Calculated properties

1. LaCd(100) deposited on TaON(111): r²SCAN+rVV10 with HSE06 band edges (remark: this method failed a lab check: a barrier's change between two metals on one substrate) barrier height ΦBn 0.13 eV, barrier height ΦBp 2.94 eV
2. Au(100) deposited on monoclinic Ga2O3(100): r²SCAN+rVV10 with HSE06 band edges (remark: this method failed a lab check: a barrier's change between two metals on one substrate) barrier height ΦBn 0.38 eV, barrier height ΦBp 3.79 eV; vs experimental value: Au on Ga2O3 (β): Schottky barrier for electrons 1.38 eV (I-V)
3. HfSn on 6H-SiC(0001): r²SCAN with HSE06 band edges (remark: this method failed its lab check) barrier height ΦBn 0.62 eV, barrier height ΦBp 2.28 eV
4. amorphous B0.6Sm0.4O1.5 on monolayer WSe2: r²SCAN with hybrid band edges (remark: a learned potential made the glass; this method failed its lab check; 4f levels left out) conduction-band offset (insulator minus the semiconductor) 2.225 eV, valence-band offset (semiconductor minus the insulator) 3.255 eV
5. VAu2 on AlGaN2(000-1): r²SCAN with HSE06 band edges (remark: this method failed its lab check) barrier height ΦBn 2.60 eV, barrier height ΦBp 1.59 eV
6. Ni2Si(100) deposited on YNbO4(010): r²SCAN+rVV10 with HSE06 band edges (remark: this method failed a lab check: a barrier's change between two metals on one substrate) barrier height ΦBn 0.83 eV, barrier height ΦBp 4.35 eV
7. Fd-3m YPt2(100) on P63/mmc LaSeF(10-10): r²SCAN+rVV10 with HSE06 band edges (remark: this method failed a lab check: a barrier's change between two metals on one substrate) barrier height ΦBn 0.12 eV, barrier height ΦBp 2.32 eV
8. W_Ti at the TiSi(101)/Si(001) interface, at a coverage of 1.69 × 10¹⁴ atoms cm⁻²: HSE06 (remark: an idealized interface; the same calculation in r2SCAN failed its lab check) electron Schottky barrier height 0.50 eV, Schottky barrier height for holes 0.66 eV
9. monolayer WSe2–a-Al0.6Ta0.4O1.9 interface: r²SCAN with hybrid band edges (remark: a learned potential made the glass; this method failed its lab check) conduction-band offset (insulator minus the semiconductor) 0.874 eV, valence-band offset (semiconductor minus the insulator) 3.851 eV
10. Ta(110)/Nb2O5(111): r²SCAN+rVV10 with HSE06 band edges barrier height ΦBn 0.31 eV
11. WP2 on AlGaN2(10-10): r²SCAN with HSE06 band edges (remark: this method failed its lab check) barrier height ΦBn 1.18 eV, barrier height ΦBp 3.01 eV
12. PtCoO2(01-12) deposited on Cu2O(110): r²SCAN+rVV10 with HSE06 band edges (remark: this method failed a lab check: a barrier's change between two metals on one substrate) barrier height ΦBn 1.11 eV, barrier height ΦBp 0.84 eV
13. monolayer SnS contacted by Cu(100): r²SCAN+rVV10 with HSE06 band edges (remark: this method failed a lab check: a barrier's change between two contacts, against spectra) barrier height ΦBn 0.76 eV, barrier height ΦBp 1.378 eV
14. Ti2GaN(0001) deposited on YScO3(100): r²SCAN+rVV10 with HSE06 band edges (remark: this method failed a lab check: a barrier's change between two metals on one substrate) barrier height ΦBn 1.25 eV, barrier height ΦBp 5.05 eV
15. Zr3Si2 on Cd2SeTe(001): r²SCAN with HSE06 band edges (remark: this method failed its lab check) barrier height ΦBn -0.03 eV, barrier height ΦBp 1.13 eV
16. PtSn on Si(100): r²SCAN with HSE06 band edges (remark: this method failed its lab check) barrier height ΦBn 0.74 eV, barrier height ΦBp 0.38 eV